First-principles data

compound; system; method; remark; result
hydrogen interstitial (H_i) in amorphous In-W oxide with In:W = 14:1; hydroxyl O bridging two In at 2.23 and 2.30 Å and one W at 2.24 Å, 1.53 Å between H and the next-closest O, defect in the +1 state; DFT (r2SCAN); "a learned potential made the glass; this method's wavenumbers just missed their lab check"; "O-H stretching vibration wavenumber without anharmonic correction 2889 cm⁻¹; d(O–H) 1.004 Å; net atomic charge of H from Bader analysis 0.60 e"
hydrogen interstitial (H_i) in amorphous In-Ta oxide with In:Ta = 5:1; charge +1 (hydroxyl), O–In bond lengths 2.25, 2.25 and 2.43 Å, H to next O 1.93 Å; DFT (r2SCAN); "a learned potential made the glass; this method's wavenumbers just missed their lab check"; "O-H stretching vibration wavenumber without anharmonic correction 3495 cm⁻¹; d(O–H) 0.978 Å; net atomic charge of H from Bader analysis 0.59 e"
H_i in a-SnO₂; charge state q = +1, hydroxyl with r(O–Sn) = 2.08, 2.18 Å and r(H···O) = 1.67 Å to the next O; DFT (r2SCAN); "a learned potential made the glass; this method's wavenumbers just missed their lab check"; "O-H stretching vibration wavenumber without anharmonic correction 3104 cm⁻¹; d(O–H) 0.997 Å; net atomic charge of H from Bader analysis 0.64 e"
an O vacancy with added H near the interface of amorphous Al2O3 on amorphous InGaZnO4; 0.4 Å into the amorphous Al2O3 from interface 2; DFT (r2SCAN); "one site in one model; the passivant doesn't stay bonded at the defect; the defect moves or rebonds away from this site; its depth differs with its charge; this method missed its lab check"; "ν̃_harm(O-H), charge state +3 3333 cm⁻¹; anharmonic ν̃(O–H) stretch, charge state +3 3022 cm⁻¹; O-D stretch frequency in the harmonic approximation, charge state +3 2426 cm⁻¹; anharmonically corrected O-D stretch wavenumber for charge state +3 2263 cm⁻¹"
hydrogen interstitial (H_i) in amorphous Sn-Zn oxide with Sn:Zn = 1:2; hydroxyl O bridging two Zn at 2.00 and 2.25 Å and one Sn at 2.07 Å, 2.23 Å between H and the next-closest O, defect in the +1 state; DFT (r2SCAN); "a learned potential made the glass; this method's wavenumbers just missed their lab check"; "O-H stretching vibration wavenumber without anharmonic correction 3676 cm⁻¹; d(O–H) 0.970 Å; net atomic charge of H from Bader analysis 0.60 e"
hydrogen interstitial (H_i) in amorphous Ga-Sn oxide with Ga:Sn = 1:1; charge state q = -1, hydroxyl with r(O–Sn) = 2.14, 2.22 Å and r(H···O) = 1.65 Å to the next O; DFT (r2SCAN); "a learned potential made the glass; this method's wavenumbers just missed their lab check"; "O-H stretching vibration wavenumber without anharmonic correction 2844 cm⁻¹; d(O–H) 1.011 Å; net atomic charge of H from Bader analysis 0.61 e"
H_i in a-In-Al-Zn-O (In:Al:Zn = 3:1:2); charge state q = -1, hydroxyl with r(O–Al) = 1.77, 1.95 Å and r(H···O) = 1.69 Å to the next O; DFT (r2SCAN); "a learned potential made the glass; this method's wavenumbers just missed their lab check"; "O-H stretching vibration wavenumber without anharmonic correction 3329 cm⁻¹; d(O–H) 0.981 Å; net atomic charge of H from Bader analysis 0.60 e"
hydrogen interstitial (H_i) in amorphous In-Sn oxide with In:Sn = 1:1; in charge state +1, bonded as H–O(Sn)2(In) with O–Sn 2.08, 2.29 Å and O–In 2.40 Å, next O 1.47 Å from H; DFT (r2SCAN); "a learned potential made the glass; this method's wavenumbers just missed their lab check"; "O-H stretching vibration wavenumber without anharmonic correction 2707 cm⁻¹; d(O–H) 1.013 Å; net atomic charge of H from Bader analysis 0.64 e"
interstitial H in amorphous Sn-Zn oxide (Sn:Zn = 1:1); charge -1, as a hydroxyl whose O is bonded to Zn at 2.15 Å, Sn at 2.19 Å, with the next O 1.74 Å from H; DFT (r2SCAN); "a learned potential made the glass; this method's wavenumbers just missed their lab check"; "O-H stretching vibration wavenumber without anharmonic correction 3391 cm⁻¹; d(O–H) 0.981 Å; net atomic charge of H from Bader analysis 0.60 e"
H interstitial in amorphous In-Ga-Sn-Zn-O with atomic ratio In:Ga:Sn:Zn = 2:1:1:2; in charge state +1, bonded as H–O(Zn)2(In) with O–Zn 2.10, 2.11 Å and O–In 2.25 Å, next O 1.95 Å from H; DFT (r2SCAN); "a learned potential made the glass; this method's wavenumbers just missed their lab check"; "O-H stretching vibration wavenumber without anharmonic correction 3532 cm⁻¹; d(O–H) 0.975 Å; net atomic charge of H from Bader analysis 0.58 e"
hydrogen interstitial (H_i) in amorphous In-Si oxide with In:Si = 5:1; charge +1 (hydroxyl), O–In bond lengths 2.08, 2.18 and 2.46 Å, H to next O 1.71 Å; DFT (r2SCAN); "a learned potential made the glass; this method's wavenumbers just missed their lab check"; "O-H stretching vibration wavenumber without anharmonic correction 3254 cm⁻¹; d(O–H) 0.989 Å; net atomic charge of H from Bader analysis 0.64 e"
H_i in a-Ga-Sn-Zn-O (Ga:Sn:Zn = 1:2:4); charge state -1, OH group bound to Ga (1.89 Å) and Zn (2.09 Å) through O, H···O distance to the next O 1.86 Å; DFT (r2SCAN); "a learned potential made the glass; this method's wavenumbers just missed their lab check"; "O-H stretching vibration wavenumber without anharmonic correction 3516 cm⁻¹; d(O–H) 0.975 Å; net atomic charge of H from Bader analysis 0.59 e"